Computed values

* hexagonal osmium [#194], rhenium diffusion by exchange with a vacancy, occupying the Os lattice site, associated with a missing Os atom: r2SCAN meta-GGA rhenium Bader net charge in the minimum-energy state 0.50 e, magnetic moment of the rhenium atom in the minimum-energy configuration 0 Bohr magnetons, defect-induced volume change upon relaxation, lowest-energy state -3.6 Å^3, shortest Re-Os distance in the lowest-energy state 2.67 angstrom
* Re on Ru's site in amorphous Ru50Zr50, mean over sites: r2SCAN meta-GGA (remark: a learned potential made the glass) Bader charge on the Re atom -1.38 e, volume of the Bader basin of Re 23.2 Å^3, magnetic moment of Re 0 Bohr magnetons, dNN of Re 2.61 angstrom
* tetragonal Ru2Al3 [#139], rhenium diffusion by exchange with a vacancy, occupying the Ru lattice site, associated with a missing Ru atom: r2SCAN meta-GGA rhenium Bader net charge in the minimum-energy state -3.43 e, magnetic moment of the rhenium atom in the minimum-energy configuration 0 Bohr magnetons, defect-induced volume change upon relaxation, lowest-energy state 0.5 Å^3, shortest Re-Al distance in the lowest-energy state 2.58 angstrom, shortest Re-Ru distance in the lowest-energy state 3.10 angstrom